Simulation summary

crystal & system & method & theoretical lowest direct band-gap energy E_dir [eV] \\
\hline
GeO2 & slab cut parallel to the (001) plane, thickness ≈ 11 Å & PBE0@PBE & 4.642 \\
CuPt-ordered In2PAs & (11-20)-oriented surface, 4.2 Å thick & PBE0@PBE & 3.019 \\